Computed values

formula; space group; system; method; remark; γ_surf [J m⁻²]; observed
Mo3 N1 Zn3; Fd3̄m; (111) surface; GGA-PBEsol; -; 2.09; -
Al3 Dy2 Fe14; R3̄m; (011̄5) surface; r²SCAN; -; 1.99; -
AuAl31Bi16Sb16; C2; (30-1) surface; r²SCAN+rVV10; -; 0.66; -
Ge2 In1 Pr2; P4/mbm; (210) surface; r²SCAN; -; 0.84; -
Cd3 K1 Rh1; Imma; (121) surface; r²SCAN+rVV10; perhaps lowered by a distortion; 0.77; -
Ag2 S3 Se1 Sn1 Zn1; Cm; (010) surface; r²SCAN; -; 0.43; -
Mo8ClF47; I4mm; (101) surface; r²SCAN+rVV10; -; 0.00; -
CrVO4-type InVO₄; -; (112) surface; r²SCAN+U; -; 0.81; -
Ca1 Ga2; P6₃/mmc; (101̄2) surface; r²SCAN; -; 0.94; -
Ga2 O6 Sr3; P1; (001) surface; r²SCAN+rVV10; perhaps lowered by a distortion; 1.23; -
Ni2 Ru1 Sc8; C2/m; (511̄) surface, nonmagnetic calculation; r²SCAN; -; 1.52; -
Ga-I; -; (131) surface; r²SCAN+rVV10; -; 1.00; Ga (Cmce): mean surface energy = 0.77 J/m² (293 K)
rhombohedral KNbO₃; -; (101̄0) surface; r²SCAN+rVV10; -; 1.12; -
Ir1 Sn1 Zr1; P6̄2m; (101̄1) surface; r²SCAN; -; 1.49; -
Hf2 N1 Tl1; P6₃/mmc; (0001) surface; r²SCAN; -; 1.57; -
Cu1 Sb1; P6₃/mmc; (112̄1) surface; GGA-PBEsol; -; 0.74; -